formula & symmetry & theory & result & experiment \\
\hline
Fr$_{2}$GeOS$_{2}$ & C2/m, monoclinic & r2SCAN+rVV10 & first-neighbor distance r(Ge–O) 1.84 Å; first-neighbor distance r(Ge–S) 2.15 Å; first-neighbor distance r(Fr–O) 3.44 Å; first-neighbor distance r(Fr–S) 3.51 Å & - \\
BaZn2Ga2 & I4/mmm & DFT-r2SCAN & orbital-resolved DOS at E$_{F}$ for Ba 5d (eV⁻¹ per Ba atom) 0.56; orbital-resolved DOS at E$_{F}$ for Zn 3d (eV⁻¹ per Zn atom) 0.012; orbital-resolved DOS at E$_{F}$ for Ga 4s (eV⁻¹ per Ga atom) 0.039; orbital-resolved DOS at E$_{F}$ for Ga 4p (eV⁻¹ per Ga atom) 0.51 & - \\
TcBr$_{2}$ & C2/m, monoclinic & r2SCAN+rVV10 & average net Bader charge per Tc atom 0.83 e; average net Bader charge per Br atom -0.41 e & - \\
La$_{3}$Ag$_{3}$Ga$_{2}$ & Cmcm, orthorhombic & DFT-r2SCAN & number of electrons in occupied 5d states per La atom 2.1; E$_{F}$-referenced center of mass of the occupied La 5d partial DOS -1.81 eV; number of electrons in occupied 4f states per La atom 0.1; E$_{F}$-referenced center of mass of the occupied La 4f partial DOS -1.40 eV; number of electrons in occupied 4d states per Ag atom 9.7; E$_{F}$-referenced center of mass of the occupied Ag 4d partial DOS -5.12 eV & - \\
HfPd14Al & P4/mmm & DFT-r2SCAN & 450 nm reflectance 58 %; 550 nm reflectance 59 %; 633 nm reflectance 62 %; 650 nm reflectance 63 % & - \\
TlIn$_{2}$GaCl$_{6}$ & R3, rhombohedral & r2SCAN+rVV10 & electron effective mass m* 0.80 m0 & - \\
Mg12In3Ga & P4/mmm & DFT-r2SCAN & ε″ (interband, 0.5 eV) 57; ε″ (interband, 0.75 eV) 27; ε″ (interband, 1 eV) 44; ε″ (interband, 1.25 eV) 63; ε″ (interband, 1.5 eV) 33; ε″ (interband, 2 eV) 15 & - \\
ordered Sn$_{0.5}$Ge$_{0.5}$Te & R$\bar{3}$m, rhombohedral & r2SCAN+rVV10 & principal EFG component V$_{zz}$ at the Te site 0.00 ×10²¹ V/m² & - \\
GdAl$_{3}$C$_{3}$ & P6$_{3}$/mmc, hexagonal & DFT-r2SCAN & principal EFG component V$_{zz}$ at the Gd site -6.78 ×10²¹ V/m²; Gd-site field-gradient asymmetry parameter 0.00; absolute value of the nuclear quadrupole coupling constant of gadolinium 208 MHz; highest ν$_{NQR}$(Gd) 104 MHz & - \\
Sr2PtGe3 & Pmm2 & DFT-r2SCAN & orbital-resolved DOS at E$_{F}$ for Sr 4d (eV⁻¹ per Sr atom) 0.32; orbital-resolved DOS at E$_{F}$ for Pt 5d (eV⁻¹ per Pt atom) 0.30; orbital-resolved DOS at E$_{F}$ for Ge 4s (eV⁻¹ per Ge atom) 0.014; orbital-resolved DOS at E$_{F}$ for Ge 4p (eV⁻¹ per Ge atom) 0.32 & - \\
LiBS$_{3}$ & Pnma, orthorhombic & DFT-r2SCAN & average net Bader charge per Li atom 0.89 e; average net Bader charge per B atom 1.58 e; average net Bader charge per S atom -0.83 e & - \\
C$_{7}$H$_{10}$N$_{2}$O$_{2}$ & P$\bar{1}$, triclinic & r2SCAN+rVV10 & ⟨V$_{Bader}$⟩(C) 7.0 Å^3; ⟨V$_{Bader}$⟩(H) 5.7 Å^3; ⟨V$_{Bader}$⟩(O) 17.5 Å^3; ⟨V$_{Bader}$⟩(N) 13.4 Å^3 & - \\
ordered Sn$_{3}$AsTe$_{0.5}$Se$_{1.5}$ & C2/m, monoclinic & DFT-HSE06 & theoretical energy gap 0.00 eV & - \\
Cd$_{2}$Zn$_{2}$SF$_{6}$ & Fd$\bar{3}$m, cubic & DFT-r2SCAN & theoretical energy gap 3.65 eV & - \\
Ra$_{3}$SeS$_{2}$ & P$\bar{3}$m1, trigonal & r2SCAN+rVV10 & mean atomic volume 36.9 Å³/atom & - \\
UGa$_{2}$ & P6/mmm, hexagonal & DFT-r2SCAN & net magnetization 0.00 μB/atom & saturation moment per atom = 0.903 μB (AlB2 type, magnetization) \\
Ca$_{5}$MgAu$_{6}$ & Immm, orthorhombic & DFT-r2SCAN & ⟨V$_{Bader}$⟩(Ca) 13.6 Å^3; ⟨V$_{Bader}$⟩(Mg) 6.6 Å^3; ⟨V$_{Bader}$⟩(Au) 32.6 Å^3 & - \\
Sm$_{3}$Ru$_{2}$Ge$_{4}$ & C2/m, monoclinic & DFT-r2SCAN & ρλ figure of merit along the worst transport axis 49.9 ×10⁻¹⁶ Ω m² & - \\
Rb2MoOBr5 & I4mm & r2SCAN+U+rVV10 & mean atomic volume 30.6 Å³/atom & - \\
AlS$_{9}$SbY$_{4}$ & Aea2 & DFT-r2SCAN & energy separation between the two highest valence bands 0.00 eV & - \\
AgHBr & Fmmm, orthorhombic & r2SCAN+rVV10 & minimum H–H interatomic distance 0.75 Å; first-neighbor distance r(Ag–Br) 2.75 Å & - \\
CaCrF$_{6}$ & R$\bar{3}$, rhombohedral & r2SCAN+U & ⟨V$_{Bader}$⟩(Ca) 12.1 Å^3; ⟨V$_{Bader}$⟩(Cr) 6.3 Å^3; ⟨V$_{Bader}$⟩(F) 15.8 Å^3 & - \\
C$_{8}$H$_{6}$N$_{4}$O$_{8}$ & P2$_{1}$/c, monoclinic & r2SCAN+rVV10 & a-axis hole effective mass 2.9 m0; hole effective mass m$_{h}$* normal to the (001) plane 47 m0 & - \\
Tutton salt Tl$_{2}$Mn(SO$_{4}$)$_{2}$·6H$_{2}$O & - & r2SCAN+U+rVV10 shifted to the HSE06 gap & static index of refraction (electronic only) 1.65; high-frequency dielectric constant ε$_{∞}$ 2.71; n at 589 nm 1.67; double refraction at long wavelengths 0.012; Δn at 589 nm 0.012; Abbe value 49 & refractive index = 1.5954 (schönite type, single crystal, at 670.8 nm, middle principal value, 298 K, prism method), size of the birefringence = 0.0223 (monoclinic Tutton's salt, single crystal, at 589 nm) \\
Tm2Sn2O7 & Fd-3m & DFT-r2SCAN & K/G 1.81; longitudinal speed of sound 6.34 km/s; shear sound velocity 3.57 km/s; average speed of sound 3.98 km/s; Debye temp. 511 K; amorphous limit of the lattice thermal conductivity 1.4 W m⁻¹ K⁻¹ & - \\
Sr$_{2}$PdAl$_{2}$ & C2/c, monoclinic & DFT-r2SCAN & average net Bader charge per Sr atom 1.28 e; average net Bader charge per Pd atom -2.66 e; average net Bader charge per Al atom 0.06 e & - \\
Nb$_{5}$Pt$_{4}$Au & P4/mmm, tetragonal & DFT-r2SCAN & number of electrons in occupied 4d states per Nb atom 4.2; E$_{F}$-referenced center of mass of the occupied Nb 4d partial DOS -2.53 eV; number of electrons in occupied 5d states per Pt atom 8.8; E$_{F}$-referenced center of mass of the occupied Pt 5d partial DOS -4.21 eV; number of electrons in occupied 5d states per Au atom 9.5; E$_{F}$-referenced center of mass of the occupied Au 5d partial DOS -5.40 eV & - \\
BaAgAu & P$\bar{6}$m2, hexagonal & DFT-r2SCAN & density of states at the Fermi level 0.30 per eV per atom & - \\
C$_{12}$H$_{24}$Cl$_{2}$CuMn$_{2}$N$_{4}$O$_{8}$ & P$\bar{1}$, triclinic & r2SCAN+rVV10 shifted to the HSE06 gap & static index of refraction (electronic only) 1.60; high-frequency dielectric constant ε$_{∞}$ 2.57; n at 589 nm 1.62; double refraction at long wavelengths 0.100; Δn at 589 nm 0.107; Abbe value 58 & - \\
CuAs2 & P21/c & DFT-r2SCAN & mean atomic volume 19.4 Å³/atom & - \\
ZrPtGa2 & Cmcm & DFT-r2SCAN & number of electrons in occupied 4d states per Zr atom 3.0; E$_{F}$-referenced center of mass of the occupied Zr 4d partial DOS -2.79 eV; number of electrons in occupied 5d states per Pt atom 8.9; E$_{F}$-referenced center of mass of the occupied Pt 5d partial DOS -4.50 eV; number of electrons in occupied 4s states per Ga atom 1.0; E$_{F}$-referenced center of mass of the occupied Ga 4s partial DOS -7.84 eV & - \\
C$_{6}$H$_{16}$F$_{2}$N$_{4}$O$_{2}$ & P1, triclinic & r2SCAN+rVV10 & ΔE$_{hull}$ 102 meV/atom; cohesive energy 4.25 eV per atom; volumetric mass density 1.53 g/cm³ & - \\